Formula; Space group; Case; Theory; Remark; Result
PdAl; P213; (111) surface, ending in half a plane of Al over Pd; r2SCAN; -; work function Φ 4.25 eV
ordered Hg0.25Zn0.75Te; Pmn21; point defect V_Te, 2a position (0, 0.16, 0.39), optimal growth conditions for forming this defect; r2SCAN+rVV10 with HSE06 band edges; further charges may be stable; defect formation energy at mid-gap 1.76 eV